Calculated properties

Cu2Co2AsSb (P4mm), -0.75% uniaxial strain along [110] by DFT-PBE -> mean strain normal to the load axis 0.210 %
4H-Ag (P63/mmc), +0.75% uniaxial strain along [1-100] by DFT-PBEsol -> mean strain normal to the load axis -0.256 %
chalcopyrite MgSiN2, ε_[001] = -1.6%, uniaxial by DFT-PBE -> mean strain normal to the load axis 0.609 %
AlBN2 (P3m1), ε_[11-20] = -1%, uniaxial by DFT-PBEsol -> mean strain normal to the load axis 0.248 %
In5Al2P2As5 (R3m), ε_[0001] = +1%, uniaxial by DFT-PBEsol -> mean strain normal to the load axis -0.226 %
Cu3Au5 (I4/mmm), ε_[110] = -0.8%, uniaxial by DFT-PBEsol -> mean strain normal to the load axis 0.349 %
InGa3O6 (R3), -1.2% uniaxial strain along [0001] by DFT-PBE -> mean strain normal to the load axis 0.268 %
HfSSe (R3m), ε_[1-100] = -1.2%, uniaxial by r²SCAN+D3(BJ) -> mean strain normal to the load axis 0.284 %
AlB5N6 (R32), ε_[11-20] = -0.8%, uniaxial by PBE+D3(BJ) -> mean strain normal to the load axis 0.139 %
Cd4ZnSe4Te (R3m), ε_[0001] = +1%, uniaxial by DFT-PBE -> mean strain normal to the load axis -0.298 %
AgCuSn (I4/mmm), ε_[110] = -1%, uniaxial by DFT-r2SCAN -> mean strain normal to the load axis 0.305 %
TiMoCN (P3m1), ε_[1-100] = -1%, uniaxial by DFT-PBE -> mean strain normal to the load axis 0.201 %
Bi2O2Se (I4/mmm), +4.5% uniaxial strain along [001] by DFT-PBEsol -> mean strain normal to the load axis -0.792 %
Mn3Co6Ga2Sn (P-3m1), ε_[0001] = -1.2%, uniaxial by DFT-PBEsol -> mean strain normal to the load axis 0.269 %
Ti2V2Mn2FeCo (P4mm), ε_[001] = -1%, uniaxial by DFT-PBEsol -> mean strain normal to the load axis 0.248 %
In3PAs2 (P3m1), ε_[0001] = -2%, uniaxial by DFT-PBE -> mean strain normal to the load axis 0.492 %
Hf2Ta5C7 (I4/mmm), ε_[110] = +3%, uniaxial by DFT-PBE -> mean strain normal to the load axis -0.424 %
Pt3TeSe5 (P31m), ε_[11-20] = +3%, uniaxial by rev-vdW-DF2 -> mean strain normal to the load axis -1.147 %
VMn3O8 (R-3m), ε_[11-20] = +1.5%, uniaxial by PBE+D3(BJ) -> mean strain normal to the load axis -0.419 %
Ba2HfO4 (I4/mmm), ε_[001] = -2%, uniaxial by DFT-PBEsol -> mean strain normal to the load axis 0.484 %
CsCu3S2 (P-3m1), ε_[1-100] = -1.5%, uniaxial by DFT-PBE -> mean strain normal to the load axis 0.557 %
Sc2Ge2Te5 (P-3m1), +1% uniaxial strain along [1-100] by rev-vdW-DF2 -> mean strain normal to the load axis -0.244 %
TaNi3Cu3Ga (Pmmm), -0.8% uniaxial strain along [100] by DFT-PBEsol (remark: doubtful) -> mean strain normal to the load axis 0.365 %
CuIn2Sn2 (C2/c), -4.5% uniaxial strain along [010] by DFT-PBEsol (remark: doubtful) -> mean strain normal to the load axis 1.752 %
TiSiC2 (P63mc), ε_[0001] = +1.5%, uniaxial by DFT-PBE -> mean strain normal to the load axis -0.304 %
NaLaTi2O6 (P4/mmm), ε_[010] = +1.2%, uniaxial by DFT-PBEsol -> mean strain normal to the load axis -0.312 %
Sr3CrN3 (P63/m), ε_[1-100] = +2%, uniaxial by DFT-PBE -> mean strain normal to the load axis -0.316 %
InGaAlN3 (P3m1), ε_[0001] = -1.2%, uniaxial by DFT-PBEsol -> mean strain normal to the load axis 0.277 %
CaFCl (P63/mmc), -0.75% uniaxial strain along [1-100] by DFT-PBE -> mean strain normal to the load axis 0.319 %
ZrAl (P4/mmm), ε_[001] = -0.8%, uniaxial by DFT-r2SCAN -> mean strain normal to the load axis 0.257 %
wurtzite CdSe (P63mc), ε_[0001] = +2%, uniaxial by DFT-PBEsol -> mean strain normal to the load axis -0.630 %
HfTiN2 (P3m1), +1% uniaxial strain along [1-100] by DFT-PBEsol -> mean strain normal to the load axis -0.244 %